{"compound": "tetragonal Au3AsTe4", "space_group": "I-42m", "system": "(001) biaxial strain, ε_∥ = +2.25%, ε_⊥ = 0", "method": "HSE06", "D(E) averaged from about 0.2 eV below to about 0.2 eV above E_F [states/eV per atom]": 0.251, "energy difference ΔE with respect to the unstrained lattice [meV atom⁻¹]": 10.93, "average in-plane stress (tensile positive) [GPa]": 2.417}
{"compound": "trigonal WZrBaO6", "space_group": "P312", "method": "r²SCAN+rVV10", "ΔE_f [eV/atom]": -3.10}
{"compound": "monoclinic ZnHgMg2Cd2S6", "space_group": "Cm", "method": "r²SCAN+D4", "harmonic average of the effective mass of holes over crystal directions [m₀]": 0.596, "alloy formation enthalpy from the Cm parent compounds Cd2Hg3ZnS6 and Cd2Mg3ZnS6 [meV atom⁻¹]": -2.017}
{"compound": "tetragonal Ba4GeP", "space_group": "P4/mmm", "system": "shear strain of +1.8% between the [110] and [001] directions", "method": "MACE-MPA-0 (machine-learned potential)", "energy difference ΔE with respect to the unstrained lattice [meV atom⁻¹]": 0.245, "τ_shear [GPa]": 0.108}
{"compound": "SiSbSe3", "space_group": "R-3", "method": "r²SCAN+D3(BJ)", "bulk modulus [GPa]": 29}
{"compound": "ScTaO4", "space_group": "C2/m", "method": "HSE06", "ΔE_f [eV/atom]": -3.34}
{"compound": "tetragonal Al2SiO", "space_group": "I-42d", "method": "AM05", "D(E) averaged from about 0.2 eV below to about 0.2 eV above E_F [states/eV per atom]": 0.080}
{"compound": "tetradymite-type Hf2PTe2", "space_group": "R-3m", "method": "BEEF-vdW", "D(E) averaged from about 0.2 eV below to about 0.2 eV above E_F [states/eV per atom]": 0.344, "VRH shear modulus G [GPa]": 21.14, "Hill-averaged Young's modulus [GPa]": 51.92, "C11 [GPa]": 116.8, "C12 [GPa]": 29.79, "C13 [GPa]": 8.95}
{"compound": "tetragonal CuPt4Cd3", "space_group": "I4/mmm", "method": "PET-OMAD-S (machine-learned potential)", "remark": "without LO-TO splitting", "highest-frequency Γ mode without LO–TO splitting [cm-1]": 198}
{"compound": "monoclinic BaHBrCl", "space_group": "Pm", "system": "pressurized to 4 GPa", "method": "optB88-vdW", "calculated band-gap energy [eV]": 5.24}
{"compound": "Pb3ZnSe4", "space_group": "P4/mmm", "method": "r²SCAN", "remark": "without LO-TO splitting", "highest-frequency Γ mode without LO–TO splitting [cm-1]": 195}
{"compound": "argyrodite Li6PO5Cl", "method": "r²SCAN", "remark": "without LO-TO splitting", "highest-frequency Γ mode without LO–TO splitting [cm-1]": 1040}